{"formula": "CaAl2Ge2", "sg": "P-3m1, No. 164", "xc": "PBEsol", "remark": "doubtful", "bare in-plane plasma frequency ωp,ab [eV]": 2.227, "ħω_p,c [eV]": 1.533}
{"formula": "CoCu", "sg": "P4/nmm, No. 129", "xc": "PBE", "bare in-plane plasma frequency ωp,ab [eV]": 6.566, "ħω_p,c [eV]": 5.744, "(ρλ)_avg over directions [10⁻¹⁶ Ω m²]": 6.971, "bulk resistivity × MFP, basal plane [10⁻¹⁶ Ω m²]": 6.217, "c-axis resistivity scaling figure of merit (ρ0λ) [10⁻¹⁶ Ω m²]": 9.203, "Poisson's ratio from the Hill-averaged bulk and shear moduli": 0.313}
{"formula": "Co2Cu", "sg": "P-3m1", "xc": "PBE", "bare in-plane plasma frequency ωp,ab [eV]": 6.486, "ħω_p,c [eV]": 5.831, "(ρλ)_avg over directions [10⁻¹⁶ Ω m²]": 7.734, "bulk resistivity × MFP, basal plane [10⁻¹⁶ Ω m²]": 6.990, "c-axis resistivity scaling figure of merit (ρ0λ) [10⁻¹⁶ Ω m²]": 9.825, "Poisson's ratio from the Hill-averaged bulk and shear moduli": 0.299}
{"formula": "TiCrCN", "sg": "P4/mmm, No. 123", "xc": "PBE", "remark": "not the ground state", "bare in-plane plasma frequency ωp,ab [eV]": 3.827, "ħω_p,c [eV]": 5.688, "(ρλ)_avg over directions [10⁻¹⁶ Ω m²]": 9.954, "bulk resistivity × MFP, basal plane [10⁻¹⁶ Ω m²]": 16.04, "c-axis resistivity scaling figure of merit (ρ0λ) [10⁻¹⁶ Ω m²]": 5.660, "Poisson's ratio from the Hill-averaged bulk and shear moduli": 0.212}
{"formula": "IrCo2Al", "sg": "P4/mmm, No. 123", "xc": "PBE", "bare in-plane plasma frequency ωp,ab [eV]": 5.152, "ħω_p,c [eV]": 3.932, "(ρλ)_avg over directions [10⁻¹⁶ Ω m²]": 8.600, "bulk resistivity × MFP, basal plane [10⁻¹⁶ Ω m²]": 7.217, "c-axis resistivity scaling figure of merit (ρ0λ) [10⁻¹⁶ Ω m²]": 13.94, "Poisson's ratio from the Hill-averaged bulk and shear moduli": 0.304}
{"formula": "3R-CaSi2", "case": "started as R-3m (form 1)", "xc": "PBEsol", "remark": "doubtful", "bare in-plane plasma frequency ωp,ab [eV]": 2.138}
{"formula": "D022 NbAl3", "sg": "I4/mmm, No. 139", "xc": "PBE", "remark": "doubtful", "bare in-plane plasma frequency ωp,ab [eV]": 1.559, "ħω_p,c [eV]": 1.763, "c-axis resistivity scaling figure of merit (ρ0λ) [10⁻¹⁶ Ω m²]": 55.09}
{"formula": "PdNi", "sg": "P-3m1", "xc": "PBEsol", "bare in-plane plasma frequency ωp,ab [eV]": 6.014, "ħω_p,c [eV]": 5.529, "(ρλ)_avg over directions [10⁻¹⁶ Ω m²]": 5.717, "bulk resistivity × MFP, basal plane [10⁻¹⁶ Ω m²]": 5.324, "c-axis resistivity scaling figure of merit (ρ0λ) [10⁻¹⁶ Ω m²]": 6.707, "Poisson's ratio from the Hill-averaged bulk and shear moduli": 0.368}